First-principles data

At the r2SCAN+rVV10 level, orthorhombic Rb2MnSiS4 (space group #70) shows a volume of 27.5 Å³ per atom.
At the r2SCAN+rVV10 level, monoclinic C18H19BrO2 (space group #4) shows a volume of 8.9 Å³ per atom.